1. α-cristobalite SiO2(101) with 4.9 Si-H per nm², O atom (in C2H5O2; bonded to C, and to Si of the surface) of reacted acetic acid (turned into C2H5O2 (with H from the slab, on Si)), coverage 0.61 per nm²: PBEsol ΔSCF on r²SCAN+rVV10 geometries (remark: its lab check passed, but had no case like this; other products may be lower) core-level O 1s binding energy (from the vacuum level of the adsorbate-free surface, calibrated to one measured line) 537.62 eV, core-level O 1s binding-energy shift (relative to the substrate's own line) -0.08 eV